Ge2Si [Imma]
functional: r²SCAN
atomic volume: 22 Å³/atom

Zr3Rh [Pm-3n]
functional: SevenNet-0 (machine-learned potential)
atomic volume: 20 Å³/atom